Task: estimate the transition-state theory on r2SCAN+rVV10 result for bis(cyclopentadienyl)dimethylhafnium adsorbed on a full inhibitor layer of butanethiol (bound by BuSH → C4H9S* + ½ H2; 6.1 per nm²), less one molecule per cell, on bare W(110) slab (cell footprint 1.48 nm², gas pressure set to 10 Pa) (remark: not checked against measurements; the reference layer relaxed to a lower form; with estimated vibrations).
Answer: log10 of the equilibrium site occupancy (fraction of sites) by the intact molecule at 250 °C, neglecting reactions -9.2